Calculated properties

| compound | space group | case | functional | ionization energy [eV] |
|---|---|---|---|---|
| trigonal SiH | P-3m1 | (0001) surface | r²SCAN+rVV10 | 5.31 |